| compound | case | theory | remark | result |
|---|---|---|---|---|
| Ti substituting for Si at the (101) twin boundary in MnP-type NiSi | one solute atom per 1.01 nm² | PBEsol | not checked against measurements; the fracture surfaces are metastable | Rice-Wang ΔW_sep per solute, no solute migration to a better surface site after cleavage (< 0 embrittling) 0.34 eV |
| Ag substituting for Al at the (112)[1-10] symmetric tilt grain boundary in θ-CuAl2 | one solute atom per 0.83 nm² | r2SCAN | not checked against measurements; the fracture surfaces are metastable | Rice-Wang ΔW_sep per solute, no solute migration to a better surface site after cleavage (< 0 embrittling) 0.28 eV; solute-induced change in work of separation, without solute migration to a more stable surface site 0.05 J/m²; ΔE_seg,surf vs substitutional site in bulk CuAl2, as-cleaved solute position, negative if bound -0.28 eV |
| S solute at the Ru(0001)∥BLG coincidence-lattice interface | one solute atom per 0.82 nm², matched at 13:16 surface cells, rotated by 13.9°, graphene strained by -1% and -1% | rev-vdW-DF2 | the same calculation in r2SCAN missed its lab check; an idealized interface, with no sites tried inside the graphene | free-surface minus interface segregation energy per solute atom (Rice-Wang, negative = embrittling), with the solute on the Ru fracture surface -2.03 eV |
| Mn substituting for Ni at the Σ3 (111)[1-10] symmetric tilt boundary in fluorite NiSi2 | one solute atom per 0.88 nm² | RPBE | not checked against measurements | Rice-Wang ΔW_sep per solute, most favorable free-surface site on either side of the fracture (< 0 embrittling) -1.00 eV |
| C substituting for Si at the coincidence interface of B20 CoSi(001) with bcc Ta(110) | one solute atom per 1.15 nm², matched at 6:15 surface cells, rotated by 1°, Ta strained by 2.7% and -3.2% | r2SCAN | this method missed its lab check; an idealized interface, with no sites tried inside the Ta; r2SCAN probably overstates its magnetism; a lower structure may exist; a lower, rearranged form isn't counted; may not be fully relaxed; the host has moments that may be an artifact; the interface was relaxed in a higher electronic state; the conductor would break within itself first | free-surface minus interface segregation energy per solute atom (Rice-Wang, negative = embrittling), with the solute on the Ta fracture surface -0.36 eV; change in work of separation per unit area (solute on the Ta fracture surface) -0.05 J/m² |
| Ru_Si at the coincidence-site interface between C54 TiSi2(001) and TiN(111) terminated by Ti | one solute atom per 1.38 nm², matched at 7:19 surface cells, rotated by 4.2°, TiN strained by -3.1% and -3.6%, with a the shortest axis and c the longest | RPBE | the same calculation in r2SCAN missed its lab check; an idealized interface, with no sites tried inside the TiN; may depend strongly on the coverage; the host has moments that may be an artifact; the interface was relaxed in a higher electronic state; the conductor would break within itself first | ΔW_sep per solute atom (Rice-Wang), solute on the TiSi2 fracture surface, negative for embrittlement -0.01 eV |
| cobalt substituted for silicon at the (112)[1-10] symmetrical tilt grain boundary in C11b-structured WSi2 | one solute atom per 0.82 nm² | RPBE | not checked against measurements | Rice-Wang ΔW_sep per solute, most favorable free-surface site on either side of the fracture (< 0 embrittling) 0.64 eV |
| Nb in the symmetric tilt Σ3(112)/[1-10] GB of fcc Rh | one solute atom per 0.71 nm² | r2SCAN | only its sign was checked against measurements | Rice-Wang ΔW_sep per solute, most favorable free-surface site on either side of the fracture (< 0 embrittling) -0.35 eV; work of separation with solute minus that without, per area (solute at the most stable site of either fracture surface) -0.08 J/m² |
| interfacial Pd in the Mo(110)/Si3N4(0001) coincidence interface (beta polymorph of Si3N4) | one solute atom per 1.05 nm², matched at 15:2 surface cells, rotated by 19.5°, Si3N4 strained by 3.6% and 1.5% | PBEsol | the same calculation in r2SCAN missed its lab check; an idealized interface, with no sites tried inside the Si3N4; the fracture surfaces are metastable | free-surface minus interface segregation energy per solute atom (Rice-Wang, negative = embrittling), with the solute on the Mo fracture surface 0.48 eV |
| Fe impurity at the Σ5 (210)[001] symmetric tilt grain boundary in face-centered cubic Cu | one solute atom per 0.86 nm² | RPBE | only its sign in r2SCAN was checked against measurements | Rice-Wang ΔW_sep per solute, no solute migration to a better surface site after cleavage (< 0 embrittling) 0.34 eV |
| W_Sc substitutional defect at the coincidence-site interface of Al3Sc(111) and N-terminated WC-structured TaN(0001) | one solute atom per 0.87 nm², matched at 1:4 surface cells, rotated by 0°, TaN strained by -1.6% and -1.6% | RPBE | the same calculation in r2SCAN missed its lab check; an idealized interface, with no sites tried inside the TaN; the conductor would break within itself first; the fracture surfaces are metastable | ΔW_sep per solute atom (Rice-Wang), solute on the Al3Sc fracture surface, negative for embrittlement -0.62 eV |
| Σ3 (111)[1-10] symmetric tilt CSL boundary in CsCl-type RuAl with Al substituted by Cr | one solute atom per 0.62 nm² | RPBE | not checked against measurements; the fracture surfaces are metastable | Rice-Wang ΔW_sep per solute, most favorable free-surface site on either side of the fracture (< 0 embrittling) -0.65 eV |